Simulation summary

Formula  Space group  Functional  Remark  Result
LaScGa2Al2  P-3m1  r2SCAN meta-GGA  -  shear modulus G 56.0 GPa; Young's modulus (Y) 136 GPa; Poisson's ratio 0.21; mass per unit volume 5.06 g cm⁻³; B 76.8 GPa; universal anisotropy index A^U 0.60
PrGdZn2As2O2  P4mm  r2SCAN meta-GGA  4f levels left out  energy above the convex hull 2 meV/atom; mass per unit volume 6.98 g cm⁻³; net magnetic moment excluding Pr 4f moments 0.00 μB per formula unit
MnNiZn2  Fm-3m  r2SCAN meta-GGA  -  reflectance at 450 nm 43 %; reflectance at 550 nm 43 %; reflectance at 633 nm 54 %; reflectance at 650 nm 56 %
K3Sr(BO3)2  P-3m1  r2SCAN meta-GGA  -  net magnetization 0.060 T; spin polarization of the density of states at the Fermi level -100 %
Na2ZnSiO4  Pc  r2SCAN meta-GGA  -  Vzz(Zn) 0.87 ×10²¹ V/m²; ηQ(Zn) 0.25; absolute value of the nuclear quadrupole coupling constant of zinc 2.56 MHz; highest ν_NQR(Zn) 0.759 MHz; Vzz(Si) -0.25 ×10²¹ V/m²; ηQ(Si) 0.72
C13H10ClN3O3  P-1  r2SCAN+rVV10  -  Vzz(Cl) 36.3 ×10²¹ V/m²; ηQ(Cl) 0.07; absolute value of the nuclear quadrupole coupling constant of chlorine 71.7 MHz; highest ν_NQR(Cl) 35.9 MHz
CaAu2SnGe  P4/nmm  r2SCAN meta-GGA  -  CIE L* 72; CIELAB red-green coordinate a* 0.00; color parameter b* -7; CIE 1976 a,b chroma 7
CaYF5  C2/c  HSE06 hybrid DFT  -  calculated band gap 9.4 eV
In4SnSe8  R3m  r2SCAN+rVV10  -  dE_g/dP 58.3 meV/GPa; calculated band-gap deformation potential dE_g/d ln V -2.78 eV; calculated V(∂Eg^dir/∂V) -3.16 eV; B 47.7 GPa
Ra3MgNb2O9  P-3m1  HSE06 hybrid DFT  -  calculated band gap 4.3 eV
ScNiRuAl  F-43m  r2SCAN meta-GGA  -  Sc 3d projected DOS at the Fermi level (states/eV per Sc atom) 0.16; Ni 3d projected DOS at the Fermi level (states/eV per Ni atom) 0.20; Ru 4d projected DOS at the Fermi level (states/eV per Ru atom) 0.16; Al 3p projected DOS at the Fermi level (states/eV per Al atom) 0.11
Na2NiS2  Cmc21  r2SCAN meta-GGA  -  E_form -1.0 eV atom⁻¹
MgMnBr6  P-31m  r2SCAN+U+rVV10  -  n(Mn 3d) per atom summed over filled states 5.2; VBM-referenced center of mass of the occupied Mn 3d partial DOS -4.25 eV; n(Br 4p) per atom summed over filled states 5.4; VBM-referenced center of mass of the occupied Br 4p partial DOS -1.91 eV
Hf2FeAu  P4/mmm  r2SCAN meta-GGA  -  maximum integrated spin magnetization within an atomic sphere 1.88 μ_B
LaIrSi  P63/mmc  r2SCAN meta-GGA  -  average partial charge on lanthanum by Bader partitioning 1.59 e; average partial charge on iridium by Bader partitioning -2.06 e; average partial charge on silicon by Bader partitioning 0.47 e
Ruddlesden–Popper Li2SrNb2O7  I4/mmm  r2SCAN meta-GGA  -  C11 327 GPa; C12 112 GPa; C13 68.1 GPa; C33 96.7 GPa; C44 73.5 GPa; C66 87.5 GPa
Eu(OH)Cl  P63mc  r2SCAN meta-GGA  -  dE_g/dP 36.3 meV/GPa; calculated band-gap deformation potential dE_g/d ln V -1.50 eV; calculated V(∂Eg^dir/∂V) -1.61 eV; volume scaling exponent of the magnetic moment 0.00; B 41.2 GPa
Y2Ni3RuGa4  P-4m2  r2SCAN meta-GGA  -  optical absorption per unit volume of a small spherical particle in water between 400 and 700 nm 22 μm²/μm³; optical absorption per unit volume of a small spherical particle in water between 700 and 1350 nm 5.1 μm²/μm³
Cr5Te6Se2  C2/m  r2SCAN meta-GGA  -  C44 29.0 GPa; C55 26.5 GPa; C66 25.3 GPa; C15 -0.7 GPa; C25 -2.5 GPa; C35 2.4 GPa
CaPdAu3  Cmcm  r2SCAN meta-GGA  elastically unstable  mass per unit volume 12.2 g cm⁻³
Ti4Ni2C  Fd-3m  r2SCAN meta-GGA  -  closest Ti–C contact distance 2.12 Å; closest Ti–Ni contact distance 2.46 Å
(N2H6)(C2O2N8)  P-1  r2SCAN+rVV10  -  C24 4.3 GPa; C25 -1.1 GPa; C26 -8.1 GPa; C34 -3.0 GPa; C35 9.9 GPa; C36 -6.1 GPa
LaBiS3  P21/c  r2SCAN+rVV10  -  n(La 5d) per atom summed over filled states 1.7; n(La 4f) per atom summed over filled states 0.2; VBM-referenced center of mass of the occupied La 4f partial DOS -1.57 eV; n(Bi 6s) per atom summed over filled states 1.9; VBM-referenced center of mass of the occupied Bi 6s partial DOS -10.07 eV; n(Bi 6p) per atom summed over filled states 2.2
ScHf4S8  R-3m  r2SCAN meta-GGA  -  Sc 3d projected DOS at the Fermi level (states/eV per Sc atom) 0.61; Hf 5d projected DOS at the Fermi level (states/eV per Hf atom) 0.61; S 3p projected DOS at the Fermi level (states/eV per S atom) 0.082
Mg11Mn2O13  Immm  r2SCAN+U  -  splitting between the top valence band and the next same-spin band 0.00 eV
U2CuSb4  P-4m2  r2SCAN meta-GGA  -  U 6d projected DOS at the Fermi level (states/eV per U atom) 0.26; U 5f projected DOS at the Fermi level (states/eV per U atom) 1.10; Cu 3d projected DOS at the Fermi level (states/eV per Cu atom) 0.10; Sb 5s projected DOS at the Fermi level (states/eV per Sb atom) 0.016; Sb 5p projected DOS at the Fermi level (states/eV per Sb atom) 0.24
O'3-NaMnO2  -  r2SCAN+U  -  absolute value of the nuclear quadrupole coupling constant of manganese 21.9 MHz; highest ν_NQR(Mn) 6.15 MHz; Vzz(O) -2.79 ×10²¹ V/m²; ηQ(O) 0.71; absolute value of the nuclear quadrupole coupling constant of oxygen 1.73 MHz; highest ν_NQR(O) 0.480 MHz
La8Sn2Ge  C2/m  r2SCAN meta-GGA  -  total DOS at the Fermi energy calculated with SOC 1.04 per eV per atom
Y3TaPt12  P4/mmm  r2SCAN meta-GGA  -  optical absorption per unit volume of a small spherical particle in water between 400 and 700 nm 7.9 μm²/μm³; optical absorption per unit volume of a small spherical particle in water between 700 and 1350 nm 2.8 μm²/μm³
Cu2ZnSi  R-3m  r2SCAN meta-GGA  -  Drude plasma frequency 6.53 eV; Fermi velocity vF (rms) 9.10 ×10⁵ m/s; product of electrical resistivity ρ and carrier mean free path λ 11.1 ×10⁻¹⁶ Ω m²; minimum plasma energy ħω_p 6.07 eV; max. plasma freq. 6.75 eV; figure of merit ρλ along the optimal transport axis 10.5 ×10⁻¹⁶ Ω m²
CoNi2Zn  Pmmm  r2SCAN meta-GGA  -  reflectance at 450 nm 59 %; reflectance at 550 nm 62 %; reflectance at 633 nm 68 %; reflectance at 650 nm 69 %
Cs2Cu2PaS4  C2/m  HSE06 hybrid DFT  -  calculated min. direct gap 1.52 eV